r2SCAN predicts that a defect pair of a vacancy on the carbon sublattice and a titanium-on-silicon substitution (V_C–Ti_Si) in 4H-SiC [P6_3mc] (hk configuration, C(h) and Si(k) sites, total magnetic moment 0 μ_B for q = 0 and 1 μ_B for q = -1) (remark: the spin is unsure; a lower electronic state was found; such values missed their lab check) has an energy released on relaxing charge state 0 from the equilibrium geometry of charge state -1 to its own of 0.43 eV, a Huang–Rhys factor for lattice relaxation after the charge-state change -1 → 0, evaluated in charge state 0 of 8.7, an effective mode energy in charge state 0, one-dimensional 0/-1 configuration coordinate of 43 meV, an energy released on relaxing charge state -1 from the equilibrium geometry of charge state 0 to its own of 0.44 eV, a Huang–Rhys factor for lattice relaxation after the charge-state change 0 → -1, evaluated in charge state -1 of 8.6 and an effective mode energy in charge state -1, one-dimensional 0/-1 configuration coordinate of 45 meV.
HISS predicts that a chromium-on-gallium substitution (Cr_Ga) in GaN (net magnetization 2 μB (q = +1), 3 μB (q = 0)) (remark: such values missed their lab check) has an energy released on relaxing charge state +1 from the equilibrium geometry of charge state 0 to its own of 0.84 eV, a Huang–Rhys factor for lattice relaxation after the charge-state change 0 → +1, evaluated in charge state +1 of 13, an effective mode energy in charge state +1, one-dimensional +1/0 configuration coordinate of 60 meV, an energy released on relaxing charge state 0 from the equilibrium geometry of charge state +1 to its own of 0.89 eV, a Huang–Rhys factor for lattice relaxation after the charge-state change +1 → 0, evaluated in charge state 0 of 15 and an effective mode energy in charge state 0, one-dimensional +1/0 configuration coordinate of 58 meV.
r2SCAN predicts that interstitial Ru in monoclinic HfO2 [P21/c] (net spin 1 μB at charge +3 and 2 μB at charge +2) (remark: a lower electronic state was found; the spin is unsure; such values missed their lab check) has an energy released on relaxing charge state +3 from the equilibrium geometry of charge state +2 to its own of 1.17 eV, a Huang–Rhys factor for lattice relaxation after the charge-state change +2 → +3, evaluated in charge state +3 of 34, an effective mode energy in charge state +3, one-dimensional +3/+2 configuration coordinate of 29 meV, an energy released on relaxing charge state +2 from the equilibrium geometry of charge state +3 to its own of 1.99 eV, a Huang–Rhys factor for lattice relaxation after the charge-state change +3 → +2, evaluated in charge state +2 of 50 and an effective mode energy in charge state +2, one-dimensional +3/+2 configuration coordinate of 37 meV.
DD-r2SCAN predicts that a phosphorus-on-oxygen substitution (P_O) in alpha-quartz SiO2 (net magnetization 2 μB (q = +1), 1 μB (q = 0)) (remark: the spin is unsure; such values missed their lab check) has an energy released on relaxing charge state +1 from the equilibrium geometry of charge state 0 to its own of 1.29 eV, a Huang–Rhys factor for lattice relaxation after the charge-state change 0 → +1, evaluated in charge state +1 of 34, an effective mode energy in charge state +1, one-dimensional +1/0 configuration coordinate of 31 meV, an energy released on relaxing charge state 0 from the equilibrium geometry of charge state +1 to its own of 1.37 eV, a Huang–Rhys factor for lattice relaxation after the charge-state change +1 → 0, evaluated in charge state 0 of 35 and an effective mode energy in charge state 0, one-dimensional +1/0 configuration coordinate of 32 meV.
HSE06 predicts that a platinum-on-silicon substitution (Pt_Si) in beta-Si3N4 (net magnetization 1 μB (q = -3), 0 μB (q = -4)) (remark: an unsure charge correction; such values missed their lab check) has an energy released on relaxing charge state -3 from the equilibrium geometry of charge state -4 to its own of 1.15 eV, a Huang–Rhys factor for lattice relaxation after the charge-state change -4 → -3, evaluated in charge state -3 of 43, an effective mode energy in charge state -3, one-dimensional -3/-4 configuration coordinate of 23 meV, an energy released on relaxing charge state -4 from the equilibrium geometry of charge state -3 to its own of 1.11 eV, a Huang–Rhys factor for lattice relaxation after the charge-state change -3 → -4, evaluated in charge state -4 of 41 and an effective mode energy in charge state -4, one-dimensional -3/-4 configuration coordinate of 23 meV.
r2SCAN gives an antimony-on-aluminum substitution (Sb_Al) in α-Al2O3 (M_tot = 1 μ_B at q = -3, M_tot = 0 μ_B at q = -4, metastable state at q = -4) (remark: one charge is never the lowest (negative U); an unsure charge correction; one charge would lose its carrier to a band; such values missed their lab check) an energy released on relaxing charge state -3 from the equilibrium geometry of charge state -4 to its own of 1.58 eV, a Huang–Rhys factor for lattice relaxation after the charge-state change -4 → -3, evaluated in charge state -3 of 37, an effective mode energy in charge state -3, one-dimensional -3/-4 configuration coordinate of 36 meV, an energy released on relaxing charge state -4 from the equilibrium geometry of charge state -3 to its own of 1.50 eV, a Huang–Rhys factor for lattice relaxation after the charge-state change -3 → -4, evaluated in charge state -4 of 32 and an effective mode energy in charge state -4, one-dimensional -3/-4 configuration coordinate of 38 meV.
DD-r2SCAN predicts that a substitutional tellurium dopant (Te_Si) in Si (net magnetization 0 μB (q = +2), 1 μB (q = +1)) (remark: such values missed their lab check) has an energy released on relaxing charge state +2 from the equilibrium geometry of charge state +1 to its own of 0.03 eV, a Huang–Rhys factor for lattice relaxation after the charge-state change +1 → +2, evaluated in charge state +2 of 0.80, an effective mode energy in charge state +2, one-dimensional +2/+1 configuration coordinate of 38 meV, an energy released on relaxing charge state +1 from the equilibrium geometry of charge state +2 to its own of 0.03 eV, a Huang–Rhys factor for lattice relaxation after the charge-state change +2 → +1, evaluated in charge state +1 of 0.80 and an effective mode energy in charge state +1, one-dimensional +2/+1 configuration coordinate of 37 meV.
DD-r2SCAN predicts that a selenium-on-oxygen substitution (Se_O) in InGaZnO4 [P2/m] (ordered-cation cell, O site, neighbours 2 Ga + 2 Zn, d_avg = 2.03 Å, M = 1 μB (q = +3), M = 0 μB (q = +2), metastable at q = +3) (remark: one charge is never the lowest (negative U); such values missed their lab check) has an energy released on relaxing charge state +3 from the equilibrium geometry of charge state +2 to its own of 0.90 eV, a Huang–Rhys factor for lattice relaxation after the charge-state change +2 → +3, evaluated in charge state +3 of 41, an effective mode energy in charge state +3, one-dimensional +3/+2 configuration coordinate of 17 meV, an energy released on relaxing charge state +2 from the equilibrium geometry of charge state +3 to its own of 1.37 eV, a Huang–Rhys factor for lattice relaxation after the charge-state change +3 → +2, evaluated in charge state +2 of 61 and an effective mode energy in charge state +2, one-dimensional +3/+2 configuration coordinate of 19 meV.
r2SCAN gives Co on Zr's site in monoclinic ZrO2 [P21/c] (net spin 4 μB at charge -1 and 3 μB at charge -2) (remark: such values missed their lab check) an energy released on relaxing charge state -1 from the equilibrium geometry of charge state -2 to its own of 0.79 eV, a Huang–Rhys factor for lattice relaxation after the charge-state change -2 → -1, evaluated in charge state -1 of 16, an effective mode energy in charge state -1, one-dimensional -1/-2 configuration coordinate of 42 meV, an energy released on relaxing charge state -2 from the equilibrium geometry of charge state -1 to its own of 0.84 eV, a Huang–Rhys factor for lattice relaxation after the charge-state change -1 → -2, evaluated in charge state -2 of 17 and an effective mode energy in charge state -2, one-dimensional -1/-2 configuration coordinate of 41 meV.
HSE06 gives a lithium-on-indium substitution (Li_In) in InP (net magnetization 0 μB (q = 0), 1 μB (q = -1)) (remark: from an extrapolated curve; such values missed their lab check) an energy released on relaxing charge state 0 from the equilibrium geometry of charge state -1 to its own of 0.88 eV and an energy released on relaxing charge state -1 from the equilibrium geometry of charge state 0 to its own of 2.06 eV.